Computed values

amorphous Ga-Zn oxide (Ga:Zn = 2:1), O atom (bonded to 2 Ga and 1 Zn at 1.84 to 1.94 Å) (the 3rd highest in coupling of 3 such), defect-free, quenched sample 5 / HSE06 on r2SCAN geometries (remark: such values missed their lab check; a learned potential made the glass) / ¹⁷O quadrupolar coupling constant C_Q 4.15 MHz
gas-phase dissociation Cu(acac)(PMe3)⁺ → Cu(acac)⁺ + PMe3, acac: acetylacetonato / ωB97M-V//ωB97X-D3(BJ) (remark: not checked against measurements; the double hybrid and the other functionals disagree) / fragmentation energy at 0 K 2.85 eV
RuTi [No. 221], bound N–vacancy pair, with the vacancy on the Ti site, / PBEsol on rescaled r2SCAN geometries (remark: not checked against measurements) / log10 of the vacancy concentration per host atom required to trap 50% of the N at 100 °C -6.7 / log10 of the vacancy concentration per host atom required to trap 50% of the N at 400 °C -4.2 / log10 of the vacancy concentration per host atom required to trap 50% of the N at 800 °C -3.0
1L MoS2 covered by amorphous HfO2, Hf atom (bonded to 7 O at 2.01 to 2.73 Å; 2.5 Å from the defect's centre; 5.3 Å into the amorphous HfO2 from the interface) at an O vacancy (charge +2; 5.1 Å into the amorphous HfO2 from the interface) in a stack / HSE06 ΔSCF on HSE06+D3(BJ) geometries (remark: atoms' shifts narrowly missed their lab check; one small model of the interface; includes a wider rearrangement of the stack; the frozen core made Hf's shifts 21% too large in test molecules) / Hf 4f binding energy shift relative to the average inside the defect-free amorphous HfO2 0.58 eV
hydroxylated monoclinic HfO2(-111) surface (2.3 terminal OH/nm², 2.3 bridging OH/nm²), N atom (bonded to 2 C and Sn; N-C 1.44 to 1.45 Å, N-Sn 2.07 Å) of intact adsorbed Sn(NMe2)4, coverage 0.76 × 10¹⁴ cm⁻² / HSE06 ΔSCF on r2SCAN+rVV10 geometries (remark: its lab check passed, but had no case like this; at best metastable, as a reacted form is lower) / N 1s binding energy (referenced to the vacuum level of the adsorbate-free surface, calibrated to one measured line) 402.88 eV
zirconium(IV) carbide [No. 225], manganese diffusing by the vacancy mechanism, on the Zr sublattice, in a pair with one Zr vacancy / optB86b-vdW on r2SCAN geometries / magnetic moment of Mn at the transition state 1.61 μ_B
amorphous In-Ga-Zn oxide (In:Ga:Zn = 1:3:2), In atom (neighbours O at 2.09, 2.12, 2.14 and 2.22 Å; H at 1.79 Å; nearest metal Zn at 3.03 Å; 1.79 Å from the defect) at an O vacancy with one H 2.5 Å away (charge -1; as H on metal; the missing O was bonded to 2 In, 1 Ga and 1 Zn; the metals nearest to the vacant site are In at 1.8 Å, In at 1.9 Å, Ga at 2.3 Å, Zn at 2.5 Å and Zn at 3.7 Å) / LAK on r2SCAN geometries (remark: such values missed their lab check, which had only other elements; a learned potential made the glass; metals trap two of the electrons, and in HSE06 such forms are almost never as stable as charge +1) / ¹¹⁵In quadrupolar coupling constant C_Q -105 MHz / electric field gradient asymmetry parameter 0.62
calcium monosilicide [No. 63], calcium atoms randomly occupying silicon lattice sites, concentration 12% on the silicon sublattice, 6.2 per 100 sites overall, frozen ions, orientationally averaged / LDA + Kubo-Greenwood on PBEsol geometries (remark: the host has few or slow carriers, so it may be off severalfold; many defects may have changed form on relaxing) / ρ_res 243 μΩ-cm / specific residual resistivity of the defects ρ0/c 39 μΩ cm per % of sites
a 6-atom Ag cluster on α-cristobalite SiO2(101) with 2.4 OSiMe3 and 2.4 OH per nm², lowest heaped or upright form / r2SCAN+rVV10 (remark: may include a change of the surface itself; an atom lies within the surface) / shortest intracluster Ag–Ag distance 2.64 Å / shortest distance to a surface H atom 2.26 Å / total Bader charge of the cluster 0.14 e / net spin magnetization of the cluster by Hirshfeld partitioning 0.0 μ_B / metal–support adhesion energy of the whole cluster, with the free cluster held in its adsorbed shape (positive if bound) 1.57 eV
amorphous indium zinc oxide with an atomic In:Zn ratio of 1:5, O atom (bonded to 4 Zn; 3.18 Å from the defect) at interstitial H (charge +1; as a hydroxyl; nearest metals Zn at 2.3 Å, Zn at 2.4 Å, Zn at 2.6 Å, Zn at 2.7 Å and Zn at 2.8 Å) / HSE06 on r2SCAN geometries (remark: such values missed their lab check; a learned potential made the glass; includes a lasting rearrangement of the glass) / ¹⁷O quadrupolar coupling constant C_Q -1.98 MHz
the reaction CC(O)CC(O)O* → OC(O)CCO* + C* on Ir(100) / rev-vdW-DF2 (remark: this method missed its lab check) / energy barrier for the surface reaction from the adsorbed initial state 0.98 eV
ZnO(10-10) (wurtzite), hydroxylated, with 3.0 terminal OH/nm², 3.0 bridging OH/nm² and 3.0 H2O/nm², adsorbed product of the step O-H* + SiCl4 → O-SiCl3* + HCl, coverage 0.75 × 10¹⁴ cm⁻² / r2SCAN on r2SCAN+rVV10 geometries (remark: the product may have lower forms) / adsorbate-induced VL shift vs. the surface before adsorption 0.42 eV
hydroxylated hexagonal La2O3(0001), with 10.0 OH per nm², C atom (in C7H12HfNO; bonded to H, 2 C and Hf; one of 5 alike) of the adsorbed product of the step O-Hf(C5H5)(NMe2)2* + H2O → O-Hf(C5H5)(NMe2)(OH)* + HNMe2 (earlier: HfCp(NMe2)3 binds at O-H and loses NMe2 as HNMe2), coverage 0.83 per nm² / r2SCAN ΔSCF on r2SCAN+rVV10 geometries (remark: its lab check passed, but had no case like this; one of several forms of this termination; the surface is metastable, as it has a lower form; the product may have lower forms; a little less sure, as it converged slowly) / C 1s binding energy (referenced to the vacuum level of the adsorbate-free surface, calibrated to one measured line) 288.39 eV
cubic yttrium sesquioxide, Zr_Y-Hf_Y, charge +1, spin 1/2, on the Y site with 6 O at a mean 2.28 Å and the Y site with 6 O at a mean 2.28 Å, about C1 symmetry, nucleus: O with 1 Zr at 2.13 Å and 3 Y at 2.26 to 2.33 Å, 2.13 Å from the atom with the most spin / r2SCAN on HSE06 geometries / quadrupolar coupling constant χ of oxygen-17 -1.43 MHz / net unpaired spin inside the atomic Voronoi polyhedron 0.081 electrons
in-plane Re diffusion at the Rh(111)/TiN(111) coincidence interface (Ti-terminated TiN), near-coincidence 16:13 cell, rotated through 13.9°, TiN layer under -0.4% and -0.4% in-plane strain / PBEsol (remark: the same calculation in r2SCAN missed its lab check; an idealized interface) / relative stability of substitutional Re (energy above the lowest-energy Re state there) 0.00 eV
indium gallium zinc oxide [No. 10], Li_Zn-Li_Zn, cation-ordered structure, total magnetic moment 1 μB for q = -1 and 0 μB for q = -2 / r2SCAN (remark: the pair isn't bound at some charges; the carrier changes its orbital on the way; such barriers missed their lab check, and real ones can be far lower) / classical electron-capture energy barrier from the crossing of the configuration-coordinate curves, initial charge -1 0.00 eV
breakup of the adsorbed iridium complex Ir(cyclo[CCHCHCHCH])(C2H4)2 into surface-bound Ir(C2H4)2 and cyclo[CCHCHCHCH] fragments on IrAl(110) terminated by aluminum and iridium / harmonic transition-state theory on optB88-vdW//rev-vdW-DF2 (remark: the same calculation in rev-vdW-DF2 missed its lab check on barriers; an adsorbate's ring lies on the surface, and has nearly left its metal) / log10 of the forward rate constant in s⁻¹ at 200 °C 7.3 / log10 of the forward rate constant in s⁻¹ at 300 °C 8.5 / log10 of the forward rate constant in s⁻¹ at 400 °C 9.3
Ni2Si [Pnma], free-standing 0.37 nm thick (010) film, 2 atomic layers, 300 K, current along [100] / RPBE on rescaled r2SCAN geometries (remark: not checked against measurements) / ballistic-limit G/W (chemical potential shift Δμ = -0.2 eV) 5.52 G₀/nm / ballistic-limit G/W (chemical potential shift Δμ = -0.1 eV) 6.25 G₀/nm / ballistic-limit G/W (chemical potential shift Δμ = +0.1 eV) 6.84 G₀/nm / ballistic-limit G/W (chemical potential shift Δμ = +0.2 eV) 5.55 G₀/nm
nitrogen dangling bond with two Ga neighbours and one Al neighbour plus an added H atom, near the interface of Si3N4 grown on the polar faces of Al0.25Ga0.75N, d = 1.0 Å into Al0.25Ga0.75N, interface 2: N-polar Al0.25Ga0.75N(000-1)/Si3N4 / r2SCAN (remark: one site in one model; shallow levels aren't counted; a lower structure may be missing; a form with H as a separate proton is probably lower) / defect charge q stable over the whole Al0.25Ga0.75N bandgap 0.00 e
bare Cu(111) surface, surface Cu atom (bonded to 9 Cu, and to La of the adsorbate; level with the adsorbate-free surface's top heavy atom) beside intact adsorbed LaCp3, coverage 1.14 × 10¹⁴ cm⁻² / r2SCAN ΔSCF on r2SCAN+rVV10 geometries (remark: its lab check passed, but had no case like this; at best metastable, as a reacted form is lower) / Cu 2p3/2 binding energy (referenced to the Fermi level, calibrated to one measured line) 932.72 eV / Cu 2p3/2 CLS relative to the substrate component -0.09 eV / initial-state contribution to the substrate-referenced copper 2p3/2 binding-energy shift -0.13 eV / Cu 2p3/2 core-level shift from the substrate line (final-state part only) 0.04 eV
amorphous gallium zinc oxide with an atomic Ga:Zn ratio of 5:1, Ga atom (bonded to 5 O; 3.57 Å from the defect) at interstitial H (charge -1; as H on metal; nearest metals Ga at 1.5 Å, Zn at 2.1 Å, Ga at 2.5 Å, Ga at 2.8 Å and Ga at 2.9 Å) / r2SCAN (remark: not checked against measurements; a learned potential made the glass; usually not the lowest form at this charge; without the cell's charged background, about 0.2 eV higher per unit of positive charge; with the core hole its sign may differ) / Ga 1s binding energy shift in the initial-state approximation, relative to the Ga mean in the pristine film -0.11 eV / initial-state Ga 1s core-level binding energy shift relative to the same atom in the defect-free structure 0.12 eV
intermediate of the gas-phase ligand exchange Ir(acac)(cod) + Al(CH3)3 → Ir(CH3)(cod) + Al(acac)(CH3)2, singlet, with both the old and the new bonds; acac: acetylacetonate, cod: 1,5-cyclooctadiene / r2SCAN-D4//ωB97X-D3(BJ) (remark: not checked against measurements) / ΔH(298 K) relative to separated reactants -93.6 kJ mol⁻¹
slab model of the orthorhombic Pca21 Hf0.5Zr0.5O2 (100) surface (free-standing, 6 cation layers), P ∥ c, alternating Hf/Zr planes, 1×2 supercell, unpassivated, 1 Be_Hf + 1 V_O per 51 Å² cell, dopants in the subsurface cation layer of the face with the lower pre-doping vacuum level / LDA on r2SCAN+rVV10 geometries (remark: the same calculation in r2SCAN+rVV10 missed its lab check; the doped film is only metastable; the doped film is only metastable with the dopants in the middle; includes a rearrangement of a face with the dopants in the middle) / energy change on moving Be from the film's middle to the site, negative if favorable -1.791 eV per Be
zincblende SiGe, Ag_Si center, an ordered alloy, charge -1, spin 1, about C3v symmetry, nucleus: Ge with 4 Si at 2.40 to 2.41 Å, 6.05 Å from the atom with the most spin, mean of 6 alike / HSE06 (remark: the ground state is unsure; the isotropic part lacks core polarization) / smallest-magnitude principal value of the ⁷³Ge hyperfine tensor -4.35 MHz / intermediate-magnitude principal value of the ⁷³Ge hyperfine tensor -4.48 MHz / ⁷³Ge principal hyperfine coupling constant (largest in magnitude) -7.36 MHz
aqueous conversion of [TiCl(OH)(H2O)4]⁺ (octahedral, doublet) to [TiCl(OH)(H2O)3]⁺ (trigonal bipyramidal, doublet), liquid water as the balancing species / r2SCAN-D4/SMD//B3LYP-D4 with no outer waters (remark: not checked against measurements) / standard Gibbs energy change (ΔG°, 25 °C) 19.3 kJ mol⁻¹
MoF6 adsorbed on Si-terminated tetragonal MoSi2(112) precovered with 4.8 I per nm², 1.24 nm² cell / RPBE//rev-vdW-DF2 (remark: the same calculation in rev-vdW-DF2 missed its lab check on clean surfaces; the surface itself rearranges; the layer rearranges into a higher form than its reference, and a lower one may exist; a ligand has nearly left the adsorbed molecule) / binding energy to the surface (negative if bound) 0.62 eV / adsorption energy difference from the bare surface (positive if weaker) 2.54 eV
Pca2₁ HfO2 with 6.25% Na on cation sites, compensated by vacancies on 4.69% of O sites, σ = 0, Hf30Na2O61 SQS (one configuration), homogeneous P reversal through Pbcm, O anions traversing the metal planes / r2SCAN+rVV10 / V‡ per cation site 33.00 Å3 / calculated electronic band gap (at the transition state) 3.9 eV
single Pd atom adsorbed at an A-type, square-microfaceted step of Al(111) / transition-state theory on r2SCAN+rVV10 (remark: this method missed its lab check on barriers; the adatom is metastable, as it's lower once it enters or rearranges the surface) / step-down hop rate per path at 25 °C 5.4 s⁻¹ / step-down hop rate per path at 100 °C 1200 s⁻¹ / step-down hop rate per path at 250 °C 590000 s⁻¹ / step-down hop rate per path at 400 °C 1.8e+07 s⁻¹
a free-standing (110) film of 6 cation layers cut from rutile (P42/mnm) SnO2, 2×1 cell, bare, doped with 2 Al for Sn and 1 O vacancy per 43 Å² cell, dopants in the outermost cation layer / one-shot HSE06 on r2SCAN+rVV10 orbitals and geometries (remark: the same calculation in r2SCAN+rVV10 missed its lab check) / dopant segregation energy referenced to the central layers of the film (negative values favour segregation) -0.300 eV per Al
tetragonal SrTiO3 [I4/mcm], W on Ti's site, charge +1, spin 1/2, about C1 symmetry, nucleus: Ti with 6 O at 1.89 to 2.00 Å, 3.92 Å from the atom with the most spin / r2SCAN on HSE06 geometries (remark: hardly checked against measurements for such a metal; much of the isotropic part may be the PAW potential's error; some of the distortion may be the host's own; the orbital term is left out, and may be large; in a test radical the isotropic part was over 25% off the all-electron value) / ⁴⁷Ti isotropic hyperfine coupling constant 2.36 MHz
amorphous InGaZn4O7 with an amorphous Al2O3 overlayer, Zn atom (bonded to 3 O at 1.89 to 1.96 Å; 2.5 Å from the defect's centre; 3.1 Å into the amorphous InGaZn4O7 from the interface) at an O vacancy (charge +2; 2.2 Å into the amorphous InGaZn4O7 from the interface) in a stack / HSE06 (remark: one small model of the interface) / IAO-derived net atomic charge q(Zn) in the ground state 1.49 e
wolfram [No. 229], substitutional Hf (W site) at the mixed-character 1/2⟨111⟩ dislocation with 71° between line and Burgers vector, b = 1/2⟨111⟩, ξ ∥ ⟨111⟩, (110) glide plane, defect repeated periodically every 8.2 Å along the line / r2SCAN on PBEsol geometries (remark: this method missed its lab check) / defect–dislocation interaction energy, with attraction counted as positive 0.77 eV